Simulation summary

## Nb, (001) film, about 12 Å thick, with Mo for the outermost Nb
GGA-PBE results
workfunction: 3.82 eV